{"formula": "ZnSnSbBi", "sg": "R3m, rhombohedral", "xc": "GGA-PBEsol", "elastic Debye temperature [K]": 161.0}